Calculated properties

Cd₆Sn₂S₄Te₃Se [No. 42] by PET-OMat-S (machine-learned potential) (remark: doubtful: the cell and its end members may not have kept one structure) → formation energy referenced to the Pmm2 phases of Cd₃SnS₂Se₂ and Cd₃SnS₂Te₂ 2.513 meV per atom
Cd₃SnS₂TeSe [No. 25] by OFR2 (remark: doubtful: it includes the strain energy of another functional's geometry) → formation energy referenced to the Pmm2 phases of Cd₃SnS₂Se₂ and Cd₃SnS₂Te₂ 6.857 meV per atom